Computed values

At the PBEsol level, NaLaRuH₆ in F4̄3m, cubic shows a C44 of 34.10 GPa, an isotropic Poisson ratio (VRH) of 0.258, an aggregate compressional wave velocity VP of 4.814 km/s, an aggregate shear-wave velocity VS of 2.749 km/s and a θD from elastic constants of 415.8 K.

According to HSE06, PrYO2 in R-3m has a theoretical VBM–CBM gap of 0.00 eV.

At the SevenNet-0 (machine-learned potential) level, MgZrPd2 in Fm-3m (remark: without LO-TO splitting) shows a highest Γ-point phonon frequency of 242 cm⁻¹.

According to PBEsol, CdHg₃Te₄ in P4̄m2, tetragonal (same cell size and shape as MgHg₃Te₄) has a min. optical phonon freq. at Γ (imag. as negative) of 19.12 cm⁻¹.

At the HSE06 level, HfNbInAl in P4mm, tetragonal shows an atomic volume of 18.9 Å³/atom.

At the PBEsol level, TaW5 in Cmmm shows an atomic volume of 15.9 Å³/atom.

At the PBEsol level, GeSi3 in Pmm2 shows an atomic volume of 20.6 Å³/atom.

When SiC (R3m) is measured, the band gap is 2.86 eV (21R, 4.2 K, indirect, exciton gap (exciton binding energy not added)). According to HSE06, 21R-SiC has a theoretical VBM–CBM gap of 2.74 eV.

At the PBEsol level, Ta₂W₃Mo₄ in P3̄m1, trigonal shows a min. optical phonon freq. at Γ (imag. as negative) of 118.0 cm⁻¹, a basal-plane ρe-ph at 300 K of 6.024 uOhm cm, a 300 K lattice-scattering resistivity along c of 6.516 uOhm cm, a λep of 0.231 and an electron mean free path at 300 K of 18.06 nm.

Measurements on unstrained In2S3 (β, I41/amd) find a band gap of 2.0 eV. At the GW (G0W0@LDA) level, ε-In₂S₃ (+3% shear, axes [0001] and [11̄00]) shows a theoretical VBM–CBM gap of 1.17 eV.

At the r²SCAN level, ZnPb₅Se₆ in C2/m, monoclinic (same cell size and shape as CdPb₅Se₆) (remark: doubtful) shows an average high-frequency dielectric constant of 14.71 and a directionally averaged long-wavelength refractive index of 3.835.

According to HSE06, Sn3Si5 in R3m has a formation energy of 0.16 eV per atom.

According to r2SCANh, SrCaHgGe in I-4m2 (remark: doubtful) has an energy relative to the composition-weighted average of Sr₂HgGe and Ca₂HgGe in their Fm3̄m forms of 11.04 meV/atom.

According to PBEsol, K₂CdTe₂ in Ibam, orthorhombic has a min. optical phonon freq. at Γ (imag. as negative) of 44.36 cm⁻¹, an average high-frequency dielectric constant of 5.037 and a directionally averaged long-wavelength refractive index of 2.244.

According to PET-MAD-S 1.6 (machine-learned potential), LiBiF6 in P312 (remark: without LO-TO splitting) has a highest Γ-point phonon frequency of 545 cm⁻¹.

According to PBEsol, Li₂CdSiSe₂Te₂ in Fmm2, orthorhombic has a theoretical VBM–CBM gap of 0.91 eV.

According to r2SCAN+SOC, K4NaLi3S2Se2 in Fmm2 has an atomic volume of 24.1 Å³/atom.

According to SevenNet-0 (machine-learned potential), CdGaAlSSe3 in P1 has a bulk modulus K of 30 GPa.

At the LDA level, Sc2NS in R-3m shows a formation energy of -2.23 eV per atom.

At the HSE06 level, Li3NbS3Te in R3m (-2% biaxial strain in the (0001) plane) shows a theoretical VBM–CBM gap of 3.08 eV.

According to HSEsol, Au₂Cu₃ in I4/mmm, tetragonal (under 3 GPa pressure) has an average DOS within approximately ±0.2 eV of the Fermi level of 0.219 states/eV per atom.

According to mBEEF, Ga3AlSb2As2 in Amm2 has a harmonic average of the effective mass of holes over crystal directions of 0.080 m0 and an energy relative to the composition-weighted average of Ga₃AlSb₄ and Ga₃AlAs₄ in their Amm2 forms of 37.62 meV/atom.

At the HSE06 level, Sr₃Sc₄O₉ in R3, rhombohedral shows a theoretical VBM–CBM gap of 5.08 eV.

According to r²SCAN, Ba3HfZrTiO9 in P3m1 has an atomic volume of 14.0 Å³/atom.

According to PBEsol, InGa2Al2As5 in Imm2 has a conduction-band effective mass of 0.05 m0.

According to PBEsol, Be₂Sn₂P₃As in C2, monoclinic (under biaxial strain of -1.2% in the (001) plane) (remark: without LO-TO splitting) has a highest Γ-point phonon frequency of 608 cm⁻¹.

At the SevenNet-0 (machine-learned potential) level, BiNbO₄ in I4₁/a, tetragonal shows a min. optical phonon freq. at Γ (imag. as negative) of 59.57 cm⁻¹.

At the LDA level, W3Cr in Pm-3n shows a formation energy of 0.11 eV per atom.

At the PBEsol+D3 level, Na₂LiH₃I₂ClBr₃ in P1, triclinic shows a conduction-band effective mass of 0.36 m0.

According to PBEsol, Ba₃GeS₄O in R3m, rhombohedral has a Voigt–Reuss–Hill shear modulus of 15.29 GPa, a Young's modulus (Voigt–Reuss–Hill average) of 41.00 GPa, an ω_max(Γ) of the simulation cell of 648.2 cm⁻¹, an energy relative to the composition-weighted average of Ba₃GeO₅ and Ba₃GeS₅ in their P4̄3m forms of -9.059 meV/atom, an isotropic Poisson ratio (VRH) of 0.341 and an aggregate compressional wave velocity VP of 3.888 km/s.

According to HSE06, In₃Al₂P₄Sb in Imm2, orthorhombic (+1.6% uniaxial strain parallel to [100]) (remark: without LO-TO splitting) has a highest Γ-point phonon frequency of 410 cm⁻¹.

According to WC, HfZrNi₂ in Amm2, orthorhombic (remark: doubtful: it includes the strain energy of another functional's geometry) has a formation energy of -0.50 eV per atom.